Calculated properties

Crystal  Case  Method  Remark  Result
an O vacancy near the interface of SiO2 on Ge(001)  0.4 Å into the Ge from interface 2, at a site bonded to 2 Ge  DFT (r2SCAN)  one site in one model; the same calculation in HSE06 missed its lab check  effective correlation energy U (negative for negative-U behavior), charge state -1 -1.25 eV
polar o-phase (Pca21) ZrO2 (011) film with 8 layers of metal ions and vacuum on both sides  [001] polar axis, 1×2 in-plane supercell, 1 extra O²⁻ on the positive surface and 1 missing from the negative surface per 76 Å²  r²SCAN on r²SCAN+rVV10 geometries  not checked against measurements; the bare film is only metastable  (E − E_bare)/N for N charge pairs placed on the film's surfaces -1.310 eV